{"compound": "rhombohedral Ca2Pt3Zn", "space_group": "#166", "system": "neutral vacancy on the calcium sublattice, 24 atoms per supercell, pure elements as reference", "method": "PBEsol", "defect formation energy [eV]": 2.4}
{"compound": "Ca2Au3Zn6", "space_group": "P31m", "system": "neutral Au vacancy, 33-atom cell, from the pure elements", "method": "optB88-vdW", "remark": "doubtful: it includes the strain energy of another functional's geometry", "defect formation energy [eV]": 1.3}
{"compound": "orthorhombic WMoRu4Ir2", "space_group": "#38", "system": "neutral vacancy on the ruthenium sublattice (site 2 of 3), 32 atoms per supercell, pure elements as reference", "method": "r2SCAN", "defect formation energy [eV]": 2.8}
{"compound": "rhombohedral La2ZnVO6", "space_group": "#148", "system": "neutral vacancy on the lanthanum sublattice, 30 atoms per supercell, pure elements as reference", "method": "r2SCAN+rVV10", "remark": "doubtful: it includes the strain energy of another functional's geometry", "defect formation energy [eV]": 7.6}
{"compound": "tetragonal BiSO", "space_group": "#139", "system": "neutral vacancy on the oxygen sublattice, 30 atoms per supercell, pure elements as reference", "method": "r2SCAN", "defect formation energy [eV]": 3.6}
{"compound": "hollandite KCr4O8", "system": "neutral vacancy on the oxygen sublattice (site 1 of 2), 26 atoms per supercell, pure elements as reference", "method": "r2SCAN", "defect formation energy [eV]": 3.8}
{"compound": "hexagonal LaCu4Ga6", "space_group": "#187", "system": "neutral vacancy on the copper sublattice (9-fold site), 33 atoms per supercell, pure elements as reference", "method": "PBEsol", "defect formation energy [eV]": 0.4}
{"compound": "orthorhombic BaCo2Ga3", "space_group": "#63", "system": "neutral antisite gallium on the cobalt sublattice, 24 atoms per supercell, pure elements as reference", "method": "PET-OMat-S (machine-learned potential)", "defect formation energy [eV]": 0.1}
{"compound": "B1 indium nitride", "system": "neutral fluorine interstitial defect, 32 atoms per supercell, pure elements as reference", "method": "HSE06", "remark": "doubtful: it includes the strain energy of another functional's geometry", "defect formation energy [eV]": 2.3}
{"compound": "rhombohedral ordered Sn0.25Ge0.75", "space_group": "#160", "system": "neutral vacancy on the germanium sublattice (site 4 of 6), in the germanium-rich limit, using a cell of 32 atoms", "method": "LDA", "remark": "doubtful: it includes the strain energy of another functional's geometry", "defect formation energy [eV]": 2.4}
{"compound": "hexagonal dipotassium diselenide (KSe)", "space_group": "#189", "system": "neutral vacancy on the selenium sublattice (site 1 of 2), in the potassium-rich limit, using a cell of 36 atoms", "method": "r2SCAN+D3(BJ)-ATM", "remark": "doubtful: it includes the strain energy of another functional's geometry", "defect formation energy [eV]": -1.2}
{"compound": "hexagonal ordered Ge1.5Si1.5N4", "space_group": "#174", "system": "neutral fluorine interstitial defect, 28 atoms per supercell, pure elements as reference", "method": "LAK", "remark": "doubtful: it includes the strain energy of another functional's geometry", "defect formation energy [eV]": -0.6}
{"compound": "monoclinic WMo3S4Te4", "space_group": "#8", "system": "neutral antisite tungsten on the tellurium sublattice (site 1 of 4), 24 atoms per supercell, pure elements as reference", "method": "LAK", "remark": "doubtful: it includes the strain energy of another functional's geometry", "defect formation energy [eV]": 4.1}
{"compound": "monoclinic ordered ZnSe0.375Te0.625", "space_group": "#8", "system": "neutral vacancy on the tellurium sublattice (site 5 of 5), 32 atoms per supercell, pure elements as reference", "method": "PBEsol", "defect formation energy [eV]": 3.1}
{"compound": "trigonal TiNbCSn", "space_group": "#164", "system": "neutral antisite niobium on the titanium sublattice, 32 atoms per supercell, pure elements as reference", "method": "PBEsol", "defect formation energy [eV]": 0.6}
{"compound": "trigonal In4GaAlSb6", "space_group": "#156", "system": "neutral vacancy on the antimony sublattice (site 4 of 6), 36 atoms per supercell, pure elements as reference", "method": "r2SCAN+SOC", "remark": "doubtful: it includes the strain energy of another functional's geometry", "defect formation energy [eV]": 2.8}
{"compound": "orthorhombic silver copper sulfide (AgCuS)", "space_group": "#63", "system": "neutral antisite copper on the silver sublattice, 24 atoms per supercell, pure elements as reference", "method": "r2SCAN", "defect formation energy [eV]": 0.1}
{"compound": "tetragonal Li2VF6", "space_group": "#136", "system": "neutral vacancy on the lithium sublattice, 36 atoms per supercell, pure elements as reference", "method": "r2SCAN+rVV10", "remark": "doubtful: it includes the strain energy of another functional's geometry", "defect formation energy [eV]": 5.0}
{"compound": "Ge3Si2C", "space_group": "P3m1", "system": "neutral Ge vacancy (next to 3 Ge and 1 Si), 24-atom cell, from the pure elements", "method": "HSE06", "remark": "doubtful: it includes the strain energy of another functional's geometry", "defect formation energy [eV]": 1.9}
{"compound": "tetragonal Zr2Nb2Pd", "space_group": "#139", "system": "neutral vacancy on the palladium sublattice, 25 atoms per supercell, pure elements as reference", "method": "PBEsol", "defect formation energy [eV]": 2.4}
{"compound": "hexagonal Fr3As", "space_group": "#194", "system": "neutral arsenic self-interstitial, in the arsenic-rich limit, using a cell of 24 atoms", "method": "r2SCAN", "defect formation energy [eV]": 1.1}
{"compound": "monoclinic Al6P4AsSb", "space_group": "#6", "system": "neutral arsenic self-interstitial, 48 atoms per supercell, pure elements as reference", "method": "PBEsol", "remark": "doubtful", "defect formation energy [eV]": 2.8}
{"compound": "orthorhombic LuAlSi", "space_group": "#63", "system": "neutral antisite lutetium on the aluminum sublattice, 36 atoms per supercell, pure elements as reference", "method": "r2SCAN+SOC", "remark": "doubtful: it includes the strain energy of another functional's geometry", "defect formation energy [eV]": 0.8}
{"compound": "Rb2ZnGe", "space_group": "Cmcm", "system": "neutral Li interstitial, 32-atom cell, from the pure elements", "method": "PBEsol", "defect formation energy [eV]": 0.9}